DFT results

Within DD-r2SCANH with spin-orbit coupling, Ba2(SO4)2·H2O (P31) is found to have a calculated bandgap of 9.83 eV.

Within DFT (r2SCAN), Li24CuZn7P4 (P3m1, #156) is found to have a G of 26 GPa and a tensile modulus of 64 GPa.

Sr2CoVAsO3 (P4/nmm) was studied in DFT (r2SCAN), where its density ρ equals 5.75 g/cm^3, its formation energy with respect to competing phases equals 10 meV per atom, its E_coh equals 5.26 eV/atom and its D(EF) equals 0.42 per eV per atom.

Within r2SCAN, for its lowest face, Gd2S3 (Pnma) is found to have a specific surface energy of 0.49 J/m² and an ionisation potential (IP) of the facet of 6.37 eV.

Within r2SCAN+rVV10, SiTeS (P21/c) is found to have a calculated smallest direct band-gap energy Eg,dir of 1.84 eV.

Within DFT (r2SCAN), Nd2Os3B5 (C2, #5) is found to have an E_f of -0.55 eV/atom.

Within DFT (r2SCAN), Zr3Ni2Zn (Fd-3m, #227) (remark: the magnetic order is undecided) is found to have a maximum local magnetic moment of 0.21 μ_B, a magnetic polarization J of 0.13 T, a modulus of the electron spin polarization P(EF) of 5 % and an energy change from FM to the most stable non-FM ordering of 2 meV per magnetic atom.

Heusler ScPt2Al was studied in DFT (PBEsol), where its E_f equals -1.11 eV/atom.

Within DFT (r2SCAN), a neutral nitrogen-site vacancy in Lu7ScHf6N14 (R-3, #148) (N-rich limit) is found to have a defect formation energy of 4.52 eV.

Within DFT (PBEsol), Ni3Cu2 (C2/m, #12) is found to have a density ρ of 9.39 g/cm^3 and a D(EF) of 1.15 per eV per atom.

BeAl4P4Se (Pmn21, #31) was studied in DFT (r2SCAN), where its net magnetic moment μ equals 0.00 μB/atom.

ordered Hg0.5Cd0.5BeTe2 (I-4, #82) was studied in r2SCAN+rVV10, where its density ρ equals 6.30 g/cm^3, its formation energy with respect to competing phases equals 16 meV per atom and its E_coh equals 2.87 eV/atom.

NaAlTeS (C2/c, #15) (against: water) was studied in G₀W₀@r2SCAN, where its calculated QP gap at the G0W0 level equals 3.86 eV.

BaThAs2 (P63/mmc, #194) was studied in DFT (r2SCAN), where its net magnetic moment μ equals 0.00 μB/atom.

BiHfS3Cl (Pnma, #62) was studied in r2SCAN+rVV10, with faces that a learned potential relaxed and DFT didn't, where its E_form of a 5 nm particle from MLFF-relaxed slabs not re-relaxed in DFT equals -1.203 eV/atom.

Within DFT (r2SCAN), a (001)-oriented Eu4WO7 surface (P21, #4) is found to have a vacuum work function of 1.56 eV.